Calculated properties

With r2SCAN+rVV10, we obtain for Na$_2$TiSnCl$_8$ (#10) a volume of 25.3 Å³ per atom.